When the (010) surface of Au5Ag4In2 [Pbam] (9.3 Å film) is calculated with HSE (remark: doubtful: it includes the strain energy of another functional's geometry), the surface energy is 0.7 J/m2.
When Fe$_{4}$Pd$_{2}$Pt$_{3}$(001) [#12] (15.3 Å thick film) is calculated with r²SCAN, the surface energy is 2.1 J/m2.
When Ca$_{4}$Mg(110) [#114] (9.9 Å thick film) is calculated with HSE (remark: doubtful: it includes the strain energy of another functional's geometry), the surface energy is 0.5 J/m2.
We ran PET-OMAD-S (machine-learned potential) on GeSb$_{2}$Zr$_{6}$(10-10) [#189] (6.5 Å thick film) and found that its surface energy is 1.5 J/m2.
We ran HSE on BiRuSc$_{2}$(110) [#123] (6.9 Å thick film) (remark: doubtful: it includes the strain energy of another functional's geometry) and found that its surface energy is 1.3 J/m2.
When Cu$_{2}$MgPd$_{3}$(10-10) [#164] (14.7 Å thick film) is calculated with r2SCAN-L (remark: doubtful: it includes the strain energy of another functional's geometry), the surface energy is 1.6 J/m2.
When CdCl$_{6}$KSb(11-20) [#149] (3.4 Å thick film) is calculated with r2SCAN+SOC (remark: doubtful: it includes the strain energy of another functional's geometry), the surface energy is 0.2 J/m2.
We ran r²SCAN on IrMg$_{2}$Zn$_{2}$(001) [#15] (9.9 Å thick film) and found that its surface energy is 1.3 J/m2.
When AgMgZn$_{2}$(100) [#119] (8.2 Å thick film) is calculated with r2SCAN+D3(BJ), the surface energy is 1.3 J/m2.
We ran SevenNet-l3i5 (machine-learned potential) on RuSi$_{2}$Ta$_{2}$(100) [#12] (8.6 Å thick film) and found that its surface energy is 2.1 J/m2.
When Cu$_{2}$S$_{4}$SiSr(100) [#121] (6.1 Å thick film) is calculated with PET-OMat-S (machine-learned potential), the surface energy is 0.3 J/m2.
When IrRu$_{5}$Ti$_{6}$(001) [#71] (19.4 Å thick film) is calculated with MS-PBEl (remark: doubtful: it includes the strain energy of another functional's geometry), the surface energy is 2.7 J/m2.
When ordered Cd$_{0.2}$Zn$_{0.8}$Te(100) [#82] (4.9 Å thick film) is calculated with HSE, the surface energy is 0.4 J/m2.
We ran r²SCAN on AgPdS$_{4}$V$_{2}$(11-20) [#164] (6.2 Å thick film) and found that its surface energy is 1.1 J/m2.
We ran PET-OMat-S (machine-learned potential) on BaCo$_{4}$P$_{4}$Y(101) [#123] (14.1 Å thick film) and found that its surface energy is 1.0 J/m2.
We ran r²SCAN on AuLuSi(11-20) [#187] (4.3 Å thick film) and found that its surface energy is 1.5 J/m2.
We ran PET-OMat-S (machine-learned potential) on CoGe$_{2}$(100) [#12] (14.4 Å thick film) and found that its surface energy is 1.0 J/m2.
We ran PET-OMat-S (machine-learned potential) on Au$_{2}$BaGa$_{2}$(100) [#139] (6.8 Å thick film) and found that its surface energy is 0.6 J/m2.
We ran PET-OMat-S (machine-learned potential) on GaMoO$_{3}$(110) [#15] (13.4 Å thick film) (remark: not the ground state) and found that its surface energy is 1.1 J/m2.
We ran HISS+SOC on CsHO(100) [#62] (6.6 Å thick film) (remark: doubtful: it includes the strain energy of another functional's geometry) and found that its surface energy is 0.2 J/m2.
When the (001) surface of CdTe [Pnma] (15.3 Å film) is calculated with LDA (remark: doubtful: it includes the strain energy of another functional's geometry), the surface energy is 0.2 J/m2.
When CoMnRuSi(110) [#216] (8.1 Å thick film) is calculated with GGA-PBEsol, the surface energy is 2.4 J/m2.
We ran HSE on Br$_{4}$I$_{2}$K$_{2}$Ti(001) [#12] (12.5 Å thick film) and found that its surface energy is 0.0 J/m2.
When the (101) surface of Au8Al [I4/mmm] (14.4 Å film) is calculated with LDA (remark: doubtful: it includes the strain energy of another functional's geometry), the surface energy is 1.6 J/m2.